Computed values

formula; system; theory; remark; result
bimolecular gas-phase insertion step SiF₂ + MoO₂Br₂ → MoO₂(SiBrF₂)Br; -; r²SCAN-D4//ωB97X-D3(BJ); "the same calculation in ωB97M-V missed its lab check on activation energies; a lower saddle may exist; part of the path wasn't followed, so the barrier may be higher"; singlet TS enthalpy at 298 K with respect to the isolated reactants -1.4 kJ mol⁻¹
Ir(CH₂CHCH₂)(CO)₃ + Si₂H₆ → IrH(CO)₃ + CH₂CHCH₂SiH₂SiH₃ (gas-phase ligand exchange); -; r²SCAN-D4//ωB97X-D3(BJ); "not checked against measurements; part of the path wasn't followed, so the barrier may be higher; one step's saddle wasn't found in DFT"; 298 K enthalpy of the transition structure for elementary step 2 of 2 on the singlet PES relative to infinitely separated reactants 92.7 kJ mol⁻¹
MoO₂F₂ + AlH(CH₃)₂ → MoH(O)₂F + Al(CH₃)₂F (gas-phase ligand exchange); -; ωB97M-V//ωB97X-D3(BJ); not checked against measurements; 298 K enthalpy of the transition structure for elementary step 2 of 2 on the singlet PES relative to infinitely separated reactants -119.5 kJ mol⁻¹
vapor-phase oxidative addition reaction between Rh(acac)(CO) and CH₄ yielding RhH(acac)(CH₃)(CO); acac: acetylacetonate; PBE0-D3(BJ)//ωB97X-D3(BJ); the same calculation in ωB97M-V missed its lab check on activation energies; 298 K enthalpy of the transition structure for elementary step 2 of 2 on the singlet PES relative to infinitely separated reactants -27.1 kJ mol⁻¹
gas-phase oxidative addition Ru(C2H5)Cp(CO) + CH4 → RuH(C2H5)(CH3)Cp(CO); -; r²SCAN-D4//ωB97X-D3(BJ); "the same calculation in ωB97M-V missed its lab check on activation energies; a lower saddle may exist"; 298 K enthalpy of the transition structure for elementary step 1 of 2 on the singlet PES relative to infinitely separated reactants 54.5 kJ mol⁻¹
Rh(CH₂CHCH₂)(CO)₂ + AlCl₃ → RhCl(CO)₂ + Al(CH₂CHCH₂)Cl₂ (gas-phase ligand exchange); -; PBE0-D3(BJ)//ωB97X-D3(BJ); not checked against measurements; 298 K enthalpy of the transition structure for elementary step 1 of 2 on the singlet PES relative to infinitely separated reactants -31.2 kJ mol⁻¹
the gas-phase oxidative addition Ir(CH2CHCH2)(CO)2 + H2 → IrH2(CH2CHCH2)(CO)2; -; CCSD(T)//ωB97X-D3(BJ); "the same calculation in ωB97M-V missed its lab check on activation energies; DFT didn't confirm the whole path; its basis overbinds saddles with such heavy atoms, so the barrier is probably too low"; 298 K enthalpy of the transition structure for elementary step 1 of 2 on the singlet PES relative to infinitely separated reactants 20.3 kJ mol⁻¹
the gas-phase abstraction HfI4 + H → HfI3 + HI; -; CCSD(T)//ωB97X-D3(BJ); "the same calculation in ωB97M-V missed its lab check on activation energies; the saddle lies below the separated products; a lower saddle may exist; part of the path wasn't followed, so the barrier may be higher; strong spin-orbit coupling is left out; its basis overbinds saddles with such heavy atoms, so the barrier is probably too low"; transition-state enthalpy at 298 K (relative to the separated reactants, doublet path) 50.3 kJ/mol
gas-phase formation of SiH₃SiCl₃ and HN(CH₃)₂ from SiH₃N(CH₃)₂ and SiHCl₃ by silylation; -; CCSD(T)//ωB97X-D3(BJ); "not checked against measurements; DFT didn't confirm the whole path"; 298 K enthalpy of the transition structure for elementary step 1 of 2 on the singlet PES relative to infinitely separated reactants 123.4 kJ mol⁻¹
the gas-phase ligand exchange Ir(acac)(cod) + AlH3 → IrH(cod) + AlH2(acac); acac: acetylacetonate, cod: 1,5-cyclooctadiene; PW6B95-D3(BJ)//ωB97X-D3(BJ); not checked against measurements; 298 K enthalpy of the transition structure for elementary step 2 of 2 on the singlet PES relative to infinitely separated reactants -172.9 kJ mol⁻¹
gas-phase proton-transfer reaction TaCl₅ + N₂H₄ → Ta(NH₂NH)Cl₄ + HCl; -; r²SCAN-D4//ωB97X-D3(BJ); the same calculation in ωB97M-V missed its lab check on activation energies; 298 K enthalpy of the transition structure for elementary step 2 of 2 on the singlet PES relative to infinitely separated reactants -42.4 kJ mol⁻¹
gas-phase silylation Pt(CH3)2(cod) + Si2H6 → Pt(SiH3)(CH3)(cod) + SiH3CH3; cod: 1,5-cyclooctadiene; r²SCAN-D4//ωB97X-D3(BJ); not checked against measurements; 298 K enthalpy of the transition structure for elementary step 1 of 2 on the singlet PES relative to infinitely separated reactants 74.1 kJ mol⁻¹
the gas-phase ligand exchange MoF6 + AlI3 → MoF5I + AlFI2; -; PBE0-D3(BJ)//ωB97X-D3(BJ) (ωB97X-V for some structures); not checked against measurements; 298 K enthalpy of the transition structure for elementary step 1 of 2 on the singlet PES relative to infinitely separated reactants -15.3 kJ mol⁻¹
the gas-phase protolysis TaBr5 + N2H4 → Ta(NH2NH)Br4 + HBr; -; r²SCAN-D4//ωB97X-D3(BJ); the same calculation in ωB97M-V missed its lab check on activation energies; 298 K enthalpy of the transition structure for elementary step 1 of 2 on the singlet PES relative to infinitely separated reactants -32.7 kJ mol⁻¹
vapor-phase oxidative addition reaction between Ir(acac)(CO) and CH₄ yielding IrH(acac)(CH₃)(CO); acac: acetylacetonate; r²SCAN-D4//ωB97X-D3(BJ); the same calculation in ωB97M-V missed its lab check on activation energies; 298 K enthalpy of the transition structure for elementary step 2 of 2 on the singlet PES relative to infinitely separated reactants -92.7 kJ mol⁻¹
the gas-phase ligand exchange WF6 + AlH3 → WHF5 + AlH2F; -; ωB97M-V//ωB97X-D3(BJ); not checked against measurements; 298 K enthalpy of the transition structure for elementary step 1 of 2 on the singlet PES relative to infinitely separated reactants 2.8 kJ mol⁻¹
MoF₆ + BCl₃ → MoClF₅ + BCl₂F (gas-phase ligand exchange); -; r²SCAN-D4//ωB97X-D3(BJ); not checked against measurements; 298 K enthalpy of the transition structure for elementary step 1 of 2 on the singlet PES relative to infinitely separated reactants 61.6 kJ mol⁻¹
the gas-phase silylation RhCl(CO)2 + SiH2Cl2 → Rh(SiHCl2)(CO)2 + HCl; -; ωB97M-V//ωB97X-D3(BJ); "not checked against measurements; a lower saddle may exist"; 298 K enthalpy of the transition structure for elementary step 1 of 2 on the singlet PES relative to infinitely separated reactants -42.5 kJ mol⁻¹
homogeneous gas-phase conversion of Ir(acac)(CO)₂ and SiH₂I₂ into IrI(CO)₂ and SiH₂IOC(CH₃)(CHC(CH₃)(O)) by exchange of ligands; acac: acetylacetonate; PBE0-D3(BJ)//ωB97X-D3(BJ); not checked against measurements; 298 K enthalpy of the transition structure for elementary step 2 of 2 on the singlet PES relative to infinitely separated reactants 59.9 kJ mol⁻¹
gas-phase silylation RuCp2 + SiH4 → Ru(SiH3)Cp + CpH; -; PBE0-D3(BJ)//ωB97X-D3(BJ); not checked against measurements; 298 K enthalpy of the transition structure for elementary step 2 of 2 on the singlet PES relative to infinitely separated reactants 141.5 kJ mol⁻¹
gas-phase formation of Nb(SiH₃)F₄ and SiH₃F from NbF₅ and Si₂H₆ by silylation; -; r²SCAN-D4//ωB97X-D3(BJ); "not checked against measurements; part of the path wasn't followed, so the barrier may be higher"; singlet TS enthalpy at 298 K with respect to the isolated reactants 86.8 kJ mol⁻¹
the gas-phase ligand exchange Ni(acac)2 + BH3 → NiH(acac) + BH2OC(CH3)(CHC(CH3)(O)); acac: acetylacetonate; PW6B95-D3(BJ)//ωB97X-D3(BJ); "not checked against measurements; a ground state's spin is unsure"; relative enthalpy of the triplet transition state for step 2 of 2 at 298 K (separated reactants = 0) 24.8 kJ mol⁻¹
gas-phase ligand exchange IrCp(CO)2 + AlH3 → IrH(CO)2 + AlH2Cp; -; r²SCAN-D4//ωB97X-D3(BJ); "not checked against measurements; one step's saddle wasn't found in DFT"; 298 K enthalpy of the transition structure for elementary step 1 of 2 on the singlet PES relative to infinitely separated reactants 26.5 kJ mol⁻¹
the gas-phase silylation Ir(C2H4)2Cp + SiH4 → Ir(C2H4)2(SiH3) + CpH; -; r²SCAN-D4//ωB97X-D3(BJ); not checked against measurements; 298 K enthalpy of the transition structure for elementary step 1 of 2 on the singlet PES relative to infinitely separated reactants 91.5 kJ mol⁻¹
GaF₃ + AlH₃ → GaHF₂ + AlH₂F (gas-phase ligand exchange); -; CCSD(T)//ωB97X-D3(BJ); "not checked against measurements; its basis overbinds saddles with such heavy atoms, so the barrier is probably too low"; 298 K enthalpy of the transition structure for elementary step 2 of 2 on the singlet PES relative to infinitely separated reactants -185.7 kJ mol⁻¹
gas-phase proton-transfer reaction NbI₅ + N₂H₄ → Nb(NH₂NH)I₄ + HI; -; PW6B95-D3(BJ)//ωB97X-D3(BJ); the same calculation in ωB97M-V missed its lab check on activation energies; 298 K enthalpy of the transition structure for elementary step 2 of 2 on the singlet PES relative to infinitely separated reactants -40.7 kJ mol⁻¹
the gas-phase ligand exchange Mo(CH2CHCH2)Cp(CO)2 + Zn(C2H5)2 → Mo(C2H5)Cp(CO)2 + Zn(CH2CHCH2)(C2H5); -; r²SCAN-D4//ωB97X-D3(BJ); not checked against measurements; 298 K enthalpy of the transition structure for elementary step 1 of 2 on the singlet PES relative to infinitely separated reactants 108.6 kJ mol⁻¹
BF₃ + BCl₃ → BClF₂ + BCl₂F (gas-phase ligand exchange); -; r²SCAN-D4//ωB97X-D3(BJ); not checked against measurements; 298 K enthalpy of the transition structure for elementary step 1 of 2 on the singlet PES relative to infinitely separated reactants 52.6 kJ mol⁻¹
TiF₄ + BCl₃ → TiClF₃ + BCl₂F (gas-phase ligand exchange); -; r²SCAN-D4//ωB97X-D3(BJ); "not checked against measurements; part of the path wasn't followed, so the barrier may be higher"; singlet TS enthalpy at 298 K with respect to the isolated reactants 13.6 kJ mol⁻¹
gas-phase reaction SiCl(CH3)3 + Si(NH2)(OSiH3)3 → Si(CH3)3(NHSi(OSiH3)3) + HCl; "second reactant: a molecular model of an amino group on oxide; surface modeled: silicon oxynitride"; PBE0-D3(BJ)//ωB97X-D3(BJ); not checked against measurements; 298 K enthalpy of the transition structure for elementary step 1 of 2 on the singlet PES relative to infinitely separated reactants 73.2 kJ mol⁻¹